compound, case, functional, remark, result
neutral Si atom interacting with a neutral Rb atom in vacuum, "lowest electronic state found, positive if the Rb end is positive", scalar-relativistic r²SCAN, -, dipole moment (0.2 Å apart) 1.69 D; dipole moment (0.25 Å apart) 1.09 D; dipole moment (0.3 Å apart) 0.73 D; dipole moment (0.35 Å apart) 0.87 D; dipole moment (0.4 Å apart) 1.22 D; dipole moment (0.45 Å apart) 1.46 D
gaseous RhI3, name: rhodium triiodide, ωB97M-V without VV10//ωB97X-D3(BJ), a ground state's spin is unsure, dipole moment 1.59 D
gaseous In(NCO)3, name: tris(isocyanato)indium, ωB97M-V without VV10//ωB97X-D3(BJ), -, dipole moment 0.01 D
gaseous Al(SiH2Cl)Cl2, -, ωB97X-D3(BJ), -, dipole moment 1.29 D
gaseous Si(OCH3)2(CH2CH2CH3)(OSiH2OSiH2OH), -, ωB97X-D3(BJ), -, dipole moment 2.82 D
gaseous ZnEt2(py), py: pyridine, PBE0-D3(BJ), -, dipole moment 4.87 D; HOMO energy -5.86 eV; calculated HOMO-LUMO gap 4.31 eV; zero-point energy 575.6 kJ/mol; standard entropy at 298 K 492 J/(mol K); harmonic wavenumber of the strongest infrared band 3011 cm-1
neutral Ge atom interacting with a neutral Cd atom in vacuum, "lowest electronic state found, positive if the Cd end is positive", scalar-relativistic r²SCAN, -, dipole moment (2.4 Å apart) 2.28 D
neutral Mn atom interacting with a neutral Xe atom in vacuum, "lowest electronic state found, positive if the Xe end is positive", scalar-relativistic r²SCAN, -, dipole moment (3.5 Å apart) 1.21 D; dipole moment (3.75 Å apart) 0.75 D
gaseous AlMe(nBu), name: butyl(methyl)aluminium, ωB97M-V without VV10//ωB97X-D3(BJ), -, dipole moment 0.98 D
gaseous Hf(OSi(OSiH3)3)CpCl2, -, ωB97X-D3(BJ), -, dipole moment 3.21 D
gaseous AlBr3(PH3), -, PBE0-D3(BJ), -, dipole moment 5.34 D; HOMO energy -7.99 eV; calculated HOMO-LUMO gap 7.01 eV; zero-point energy 80.8 kJ/mol; standard entropy at 298 K 415 J/(mol K); harmonic wavenumber of the strongest infrared band 480 cm-1
gaseous In(OMe)3, -, PBE0-D3(BJ), -, dipole moment 0.05 D; HOMO energy -7.66 eV; calculated HOMO-LUMO gap 5.77 eV; zero-point energy 323.7 kJ/mol; standard entropy at 298 K 454 J/(mol K); harmonic wavenumber of the strongest infrared band 1103 cm-1
gaseous InCl2(NHtBu), name: (tert-butylamido)dichloroindium, ωB97M-V without VV10//ωB97X-D3(BJ), -, dipole moment 3.58 D
gaseous W(CO)3, -, PBE0-D3(BJ), -, dipole moment 6.83 D; HOMO energy -6.44 eV; calculated HOMO-LUMO gap 3.53 eV; zero-point energy 67.0 kJ/mol; standard entropy at 298 K 353 J/(mol K); harmonic wavenumber of the strongest infrared band 1978 cm-1
neutral Be atom interacting with a neutral Sr atom in vacuum, "lowest electronic state found, positive if the Sr end is positive", scalar-relativistic r²SCAN, -, dipole moment (2.4 Å apart) 2.70 D; dipole moment (2.6 Å apart) 3.27 D; dipole moment (2.8 Å apart) 1.61 D; dipole moment (3 Å apart) 1.62 D
neutral Zn atom interacting with a neutral Rh atom in vacuum, "lowest electronic state found, positive if the Rh end is positive", scalar-relativistic r²SCAN, -, dipole moment (2.2 Å apart) 0.77 D
gaseous OsCl, name: osmium monochloride, ωB97M-V without VV10//ωB97X-D3(BJ), -, dipole moment 2.95 D
gaseous MoEt6, -, PBE0-D3(BJ), -, dipole moment 1.22 D; HOMO energy -6.29 eV; calculated HOMO-LUMO gap 4.55 eV; zero-point energy 1029.1 kJ/mol; standard entropy at 298 K 595 J/(mol K); harmonic wavenumber of the strongest infrared band 3030 cm-1
gaseous MoO(OSi(OSiH3)3)Br2Cl, -, ωB97X-D3(BJ), -, dipole moment 2.84 D
gaseous SnClBr3, name: tribromochlorotin, ωB97M-V without VV10//ωB97X-D3(BJ), -, dipole moment 0.47 D
gaseous Si(OEt), name: ethoxosilicon, ωB97M-V without VV10//ωB97X-D3(BJ), -, dipole moment 1.70 D
neutral B atom interacting with a neutral C atom in vacuum, "lowest electronic state found, positive if the C end is positive", scalar-relativistic r²SCAN, -, dipole moment (0.6 Å apart) 0.45 D; dipole moment (0.7 Å apart) 0.22 D; dipole moment (0.8 Å apart) -1.01 D; dipole moment (0.9 Å apart) -2.25 D; dipole moment (1 Å apart) 0.18 D; dipole moment (1.1 Å apart) 0.04 D
gaseous SnMe3(OPh), -, PBE0-D3(BJ), -, dipole moment 3.17 D; HOMO energy -5.96 eV; calculated HOMO-LUMO gap 5.43 eV; zero-point energy 531.3 kJ/mol; standard entropy at 298 K 516 J/(mol K); harmonic wavenumber of the strongest infrared band 782 cm-1
gaseous Si2I6, "from the crystal with space group R-3, 1 formula unit per primitive cell", rev-vdW-DF2, -, dipole moment 0.00 D; lowest harmonic wavenumber 16 cm-1; mean Si-I bond length 2.456 Å; mean Si-Si bond length 2.355 Å
an isolated pair of neutral Ni and Tl atoms, "lowest electronic state found, positive if the Tl end is positive", scalar-relativistic r²SCAN, -, dipole moment (0.35 Å apart) -2.44 D; dipole moment (0.4 Å apart) -2.97 D; dipole moment (0.45 Å apart) -0.94 D; dipole moment (0.5 Å apart) -1.03 D; dipole moment (0.6 Å apart) -0.07 D; dipole moment (0.7 Å apart) 0.93 D
an isolated pair of neutral In and Lu atoms, "lowest electronic state found, positive if the Lu end is positive", scalar-relativistic r²SCAN, -, dipole moment (0.4 Å apart) -0.97 D; dipole moment (0.45 Å apart) 0.43 D; dipole moment (0.5 Å apart) 1.86 D; dipole moment (0.6 Å apart) -0.76 D; dipole moment (0.7 Å apart) 5.07 D; dipole moment (0.8 Å apart) 4.45 D
gaseous AuMe(vtms), vtms: vinyltrimethylsilane, PBE0-D3(BJ), -, dipole moment 3.16 D; HOMO energy -6.65 eV; calculated HOMO-LUMO gap 5.35 eV; zero-point energy 500.5 kJ/mol; standard entropy at 298 K 501 J/(mol K); harmonic wavenumber of the strongest infrared band 870 cm-1
an isolated pair of neutral Ru and Ag atoms, "lowest electronic state found, positive if the Ag end is positive", scalar-relativistic r²SCAN, -, dipole moment (0.8 Å apart) -0.89 D; dipole moment (0.9 Å apart) -1.08 D; dipole moment (1 Å apart) -1.36 D; dipole moment (1.1 Å apart) -1.77 D; dipole moment (1.2 Å apart) -1.69 D; dipole moment (1.3 Å apart) -0.81 D
gaseous Al(CH3CH(CH3)O)(SiH2CH3)(CH3), -, ωB97X-D3(BJ), -, dipole moment 0.94 D
neutral Zr atom interacting with a neutral In atom in vacuum, "lowest electronic state found, positive if the In end is positive", scalar-relativistic r²SCAN, -, dipole moment (0.7 Å apart) -5.06 D; dipole moment (0.8 Å apart) -4.82 D; dipole moment (0.9 Å apart) -5.26 D; dipole moment (1 Å apart) -5.82 D; dipole moment (1.1 Å apart) -6.25 D; dipole moment (1.2 Å apart) -1.19 D
neutral Be atom interacting with a neutral Os atom in vacuum, "lowest electronic state found, positive if the Os end is positive", scalar-relativistic r²SCAN, -, dipole moment (0.15 Å apart) 0.73 D; dipole moment (0.2 Å apart) 0.90 D; dipole moment (0.25 Å apart) 1.10 D; dipole moment (0.3 Å apart) 1.31 D; dipole moment (0.35 Å apart) 1.48 D; dipole moment (0.4 Å apart) 1.61 D
neutral Ti atom interacting with a neutral Ba atom in vacuum, "lowest electronic state found, positive if the Ba end is positive", scalar-relativistic r²SCAN, -, dipole moment (1.3 Å apart) -0.01 D; dipole moment (1.4 Å apart) 0.55 D; dipole moment (1.5 Å apart) 0.79 D; dipole moment (1.6 Å apart) 0.99 D; dipole moment (1.8 Å apart) 1.82 D; dipole moment (2 Å apart) 4.47 D